Within rVV10, rhombohedral Ta3NbSe8 [R3m, no. 160] (remark: doubtful: the cell and its end members may not have kept one structure) is found to have an energy of mixing from TaSe2 and NbSe2 in the R3m structure of -2.808 meV/atom.